First-principles data

r²SCAN+U run on CoKO2 [R-3m] finished: formation energy = -1.36 eV/atom
r²SCAN run on SiAs3 [R-3m] finished: formation energy = -0.05 eV/atom
r²SCANh run on WPrN3 [Pna21] finished: formation energy = -1.12 eV/atom
r²SCAN run on Be2Li5B2 [P-3m1] finished: formation energy = 0.14 eV/atom
r²SCAN+rVV10 run on InZn2AgTe4 [I-4] finished: formation energy = -0.42 eV/atom
r²SCAN run on AlO(OH) [Pmn21] finished: formation energy = -2.47 eV/atom [experiment: Al2O3(H2O) (phase not stated): formation enthalpy = -471 kcal/mol (298 K)]
r²SCAN+rVV10 run on ordered Rb0.5Na0.5N3 [Pnma] finished: formation energy = -0.15 eV/atom
r²SCAN+U run on VLiO2 [Cmc21] finished: formation energy = -2.44 eV/atom
r²SCAN run on LiSi2C2 [R-3m] finished: formation energy = -0.19 eV/atom
GGA-PBEsol run on RhZrSi [P-62m] finished: formation energy = -1.12 eV/atom
r²SCAN run on Nb2ZrC3 [P-3m1] finished: formation energy = -0.78 eV/atom
r²SCAN run on Os3Sc3Ge2Si [P-62m] finished: formation energy = -0.84 eV/atom
r²SCAN run on Cs2Cu7Nb3Te12 [Imm2] finished: formation energy = -0.53 eV/atom
r²SCAN+rVV10 run on MgCaTe2 [R-3m] finished: formation energy = -1.44 eV/atom
r²SCAN run on BiPt2S [P4/nmm] finished: formation energy = -0.10 eV/atom
r²SCAN+rVV10 run on Cs2AuIn3Te6 [C2/c] finished: formation energy = -0.69 eV/atom
r²SCAN+rVV10 run on xenotime-type scandium phosphate finished: formation energy = -3.23 eV/atom
r²SCAN run on ordered Co2Sn3Te1.5S1.5 [P-1], without spin polarization finished: formation energy = -0.26 eV/atom
r²SCAN run on NiSrH3 [Cmcm] finished: formation energy = -0.47 eV/atom
r²SCAN run on AlV3Zr2 [P63/mmc] finished: formation energy = -0.15 eV/atom
r²SCAN run on WRe2C [P63/mmc] finished: formation energy = 0.23 eV/atom
r²SCAN+rVV10 run on Ir3Rh2AgSb4Te8 [P-3] finished: formation energy = -0.38 eV/atom
r²SCAN run on Na3Ge [P42/mnm] finished: formation energy = -0.07 eV/atom
r²SCANh run on Cu14BaO8 [P3121] finished: formation energy = -0.71 eV/atom